Simulation summary

compound, symmetry, case, functional, remark, largest local spin magnetic moment μ_spin [μ_B]
rhombohedral barium chromate(V) (Ba3Cr2O8), R-3m, +2.25% biaxial (10-10) strain at constant perpendicular cell length, MS-PBEl, "doubtful: the cells may differ in a second way, such as a distortion that only some of them made, so their differences needn't come from the stated change", 0.899
trigonal Re2 S3 Te5 V2, P3m1, -, r²SCAN+rVV10, doubtful, 1.137
hexagonal Ba1 Fe4 O7, P63/m, -, HSE, not the ground state, 4.212
trigonal manganese(II) selenide (MnSe), P-3m1, "biaxial ε∥ = +2%, (0001) plane", LDA+U, -, 4.350